Crystal & Case & Method & Remark & Thermodynamically stable charge state for EF at the Al0.25Ga0.75N valence band maximum [e] & q (EF at Al0.25Ga0.75N CBM) [e] \\
\hline
an N vacancy with added H near the interface of Al2O3 on Al0.25Ga0.75N(0001) & 1.5 Å into the Al0.25Ga0.75N from interface 1, the Ga face, (0001), of Al0.25Ga0.75N against Al2O3 & HISS & one site in one model; shallow levels aren't counted; the passivant doesn't stay bonded at the defect; includes a wider rearrangement of the stack; its depth differs with its charge & 4 & -2 \\
interfacial N dangling bond backed by three Ga, with F added, in SiO2 on the polar faces of Al0.25Ga0.75N & depth 1.1 Å in the Al0.25Ga0.75N, N-polar (000-1) face against SiO2, interface 2 & HSE06 hybrid DFT & one site in one model; shallow levels aren't counted; a lower structure may be missing; the passivant doesn't stay bonded at the defect; the defect moves or rebonds away from this site; the carrier is trapped on other atoms nearby & 1 & -2 \\